We ran r2SCAN meta-GGA on In2GaP3 (#44) and found that its a is 4.058 angstrom, its b is 12.20 angstrom, its length of lattice vector c is 5.767 angstrom, its mass density is 4.565 g/cm3, its average nearest-neighbor distance ⟨dNN⟩ is 2.428 angstrom and its shortest Ga nearest-neighbour distance is 2.361 angstrom. When FeZnTe2 (#115) (+1.2% biaxial strain in the (001) plane) is calculated with rev-vdW-DF2, the strain along the (001) plane normal is -1.056 %. When TlInS2-III (#194) is calculated with WC, the wavenumber of the lowest-lying optical phonon at the Brillouin zone centre (negative if imaginary) is 35.93 cm-1. When Zr4HfO10 (#71) is calculated with HSE06 hybrid DFT, the calculated Eg (direct) is 5.136 eV.